{"compound": "Sr5P2Cl4", "space_group": "P2/m", "method": "r²SCAN", "formation energy from the elements [eV atom⁻¹]": -2.15}
{"compound": "FeBeF5", "space_group": "C2/c", "method": "r2SCAN+U", "formation energy from the elements [eV atom⁻¹]": -3.00}